Q: What does LAK on r2SCAN geometries give for an O atom (bonded to 3 In; to 4 In without the defect; 3.60 Å from the defect) at an O vacancy with one H 4.2 Å away (charge -1; as H on metal; the missing O was bonded to 2 In and 1 Zn; the metals nearest to the vacant site are In at 1.6 Å, In at 1.8 Å, Zn at 2.2 Å, Zn at 2.6 Å and In at 3.4 Å) in a-InGaZnO₄ (low density, 5.24 g/cc) (remark: such values missed their lab check; a learned potential made the glass; metals trap two of the electrons, and in HSE06 such forms are almost never as stable as charge +1)?
A: The oxygen-17 quadrupolar coupling C_Q is 4.47 MHz.

Q: What does RPBE give for H diffusion along the coincidence interface between Cu (111) and Ru (0001) (CSL-type match of 13:12 surface cells, in-plane rotation 16.1°, Ru strain -2.7% and -2.7%) (remark: the same calculation in r2SCAN missed its lab check; an idealized interface)?
A: The activation energy for migration of interstitial H along [-101] is 0.30 eV and the activation energy for migration of interstitial H along [1-21] is 0.30 eV.

Q: What does r2SCAN+rVV10 give for a gain peak (mostly the bend of CH bonded to two C and Pt) in the infrared difference spectrum (after less before, reacting groups only, field normal to the surface, 20 cm-1 line width) of the step Pt(MeCp)Me3 → C9H15Pt* + H* (Pt(MeCp)Me3 dissociates at a C-H bond of the ring's methyl) on Ru(0001), with a quarter layer of O in hcp hollows (2×2) (1.0 nm² cell) (remark: such values missed their lab check in r2SCAN+rVV10; the product may have lower forms)?
A: The harmonic vibrational frequency is 1443 1/cm.

Q: What does ωB97M-V//r2SCAN+rVV10 give for the reaction Si2H6(g) → SiH3* + SiH3* (dissociative adsorption) at two neighbouring top atoms (bare Si and bare Si) on otherwise H-covered 4H-SiC(0001) (0.98 nm² cell) (remark: not checked against measurements; its electronic state is in doubt)?
A: The energy of the product relative to the separated reactants is -3.36 eV.

Q: What does r2SCAN+rVV10 give for the band of the antisymmetric Hf-O stretch of O bonded to three Hf (the highest in wavenumber of 3 such; one mode per cell) at the reacting site before the step O-H* + (O)2HfCl2* → (O)3HfCl* + HCl (earlier: HfCl4 binds at O-H and loses Cl as HCl, then the grafted group loses Cl as HCl to another O-H; one surface proton had also moved) on hydroxylated monoclinic HfO2(001), with 7.6 bridging OH per nm² (1.1 nm² cell) (remark: not checked against measurements)?
A: The absolute IR intensity A per cell (E-field perpendicular to the surface) is 110 km/mol.

Task: estimate the HSE06 ΔSCF on r2SCAN+rVV10 geometries result for a surface O atom (bonded to 2 Si, and to Zr of the adsorbate; 0.6 Å below the adsorbate-free surface's top heavy atom) beside intact adsorbed ZrCp(NMe2)3 on dried non-crystalline SiO₂ with strained, surface-exposed Si and free OH at an areal density of 1.4 nm⁻² (surface coverage 0.69 nm⁻²) (remark: its lab check passed, but had no case like this; one small patch, and a learned potential made the glass; the surface is metastable, as it has a lower form; partly dissociated, with a bond stretched by over 18%; at best metastable, as a reacted form is lower).
Answer: O 1s BE (vs. E_vac of the adsorbate-free surface, one-point calibration to experiment) 537.07 eV and binding energy offset of the oxygen 1s photoemission peak from the substrate's own peak -1.09 eV

Q: What does DFT (r2SCAN) give for an O atom (bonded to 2 In and 2 Ga; to 1 In and 2 Ga without the defect; 2.63 Å from the defect) at interstitial H (charge -1; as H on metal; nearest metals Ga at 1.6 Å, In at 2.3 Å, Zn at 2.7 Å, In at 2.8 Å and In at 3.3 Å) in amorphous In-Ga-Zn-O (In:Ga:Zn = 3:2:1) (remark: not checked against measurements; a learned potential made the glass; usually not the lowest form at this charge; without the cell's charged background, about 0.2 eV higher per unit of positive charge; with the core hole its sign may differ)?
A: The initial-state contribution to the O 1s binding energy shift from the average over O atoms in the defect-free film is 0.11 eV and the initial-state chemical shift of the O 1s XPS binding energy from the same atom's defect-free value is 0.01 eV.

Task: estimate the rev-vdW-DF2//r2SCAN+rVV10 result for the reaction O-H* + O-SnI3* → (O)2SnI2* + HI (later ligand exchange; following O-H* + SnI4 → O-SnI3* + HI; the grafted Sn is bonded to one O and one OH of the surface) on hydroxylated rutile SnO₂(110) with 4.7 on-top OH and 4.7 bridging OH per square nanometre (A = 1.29 nm² per surface cell) (remark: r2SCAN+rVV10 missed its lab check on barriers; a lower path may exist; sensitive to the slab's thickness; the saddle may be that of another motion).
Answer: forward activation energy 1.07 eV, reverse barrier (largest rise from a minimum to a saddle) 0.05 eV and overall energy barrier including desorption (largest rise from any state to a later one) 1.27 eV

Task: estimate the DD-PBE0 on r2SCAN geometries result for interstitial Mo in amorphous TeO₂ (+5 charge state, Fermi level at the middle of the gap, averaged over supercells using the most stable site in each) (remark: not checked against measurements; a learned potential made the glass).
Answer: solution energy relative to a free Mo atom -6.50 eV

Q: What does hybrid DFT (HSE06) give for an O vacancy near the SiO₂ interface on the polar faces of 4H-SiC (model 3) (1.1 Å into a-SiO₂ from interface 1, SiO₂/4H-SiC(0001) (Si face), 2 Si neighbors) (remark: one site in one model)?
A: The total spin magnetization in charge state +1 is 1 Bohr magnetons, the minimum Si–Si distance across the vacancy (q = +1) is 4.77 Å and the largest local magnetic moment by Hirshfeld analysis, on Si, charge state +1 is 0.66 Bohr magnetons.

Task: estimate the hybrid DFT (HSE06) result for interstitial H near the SiO₂/GaN(1-100) interface (distance to interface 1 = 3.3 Å, in a-SiO₂, CN(O) = 1 at q = +1, CN(Si) = 1 at q = -1) (remark: one site in one model).
Answer: total spin magnetization in charge state 0 1 Bohr magnetons, atomic charge of H in the intrinsic atomic orbital basis, charge state 0 0.02 e and largest local magnetic moment by Hirshfeld analysis, on H, charge state 0 0.76 Bohr magnetons

Q: What does transition-state theory with Eckart tunneling on ωB97M-V//ωB97X-D3(BJ) give for the gas-phase abstraction Ti(CH3)Cl3 + CH3 → Ti(CH3)Cl2 + CH3Cl (remark: not checked against measurements)?
A: The log10 k at 100 °C (high-pressure limit, k in cm³ molecule⁻¹ s⁻¹) is -21.3, the log10 k at 200 °C (high-pressure limit, k in cm³ molecule⁻¹ s⁻¹) is -19.4, the log10 k at 300 °C (high-pressure limit, k in cm³ molecule⁻¹ s⁻¹) is -18.2 and the log10 k at 400 °C (high-pressure limit, k in cm³ molecule⁻¹ s⁻¹) is -17.3.

Task: estimate the r2SCAN+rVV10 result for the etch step (*N)2Si(OH)2 + H3PO4(g) → (*N)Si(OH)2(OPO(OH)2)···*NH (H3PO4 adding across the Si-N back bond; once the site has reacted with 1 H2O; the site also has a dative bond to *NH2) on Si₃N₄(0001) (β phase) covered by NH₂ at 6.0 per nm² and NH at 6.0 per nm² (surface area of 1.50 nm² per cell).
Answer: zero-point correction to the activation barrier from the adsorbed state -0.12 eV, ZPE correction to ETS (referenced to separated reactants) -0.07 eV and ΔZPE of reaction (separated reactants → product) 0.07 eV

Q: What does r2SCAN+rVV10 give for the reaction H* + H* → H2(g) (recombinative desorption) at neighbouring atoms of two dimers in one row (Ge-H and Ge-H) on strained Ge(001)-2x1:H (−1.5% in-plane, negative for compression) (A = 2.48 nm² per surface cell) (remark: this method missed its lab check on barriers)?
A: The forward activation energy is 1.65 eV, the reverse reaction barrier relative to the adsorbed product state is 0.03 eV and the overall energy barrier including desorption (largest rise from any state to a later one) is 1.65 eV.

Q: What does harmonic transition-state theory on RPBE//rev-vdW-DF2 give for the reaction Ni(iPr-dad)2* → Ni(iPr-dad)* + iPr-dad* on Ni/Si-terminated NiSi(111) precovered with 3.9 CH3 per nm² (1.54 nm² cell, iPr-dad: 1,4-diisopropyl-1,4-diazabutadiene) (remark: DFT didn't follow the whole path; may be too fast, as any rise to the separated fragments isn't counted)?
A: The log₁₀ of the reaction probability per gas-surface collision at 300 °C, without blocking by the layer is -37.8.

Task: estimate the HSE06 on r2SCAN geometries result for interstitial Co in amorphous Sc₂O₃ (q = +2 e, averaged over the simulation cells) (remark: not checked against measurements; a learned potential made the glass).
Answer: barrier to diffuse 10 Å from its lowest-energy site 1.88 eV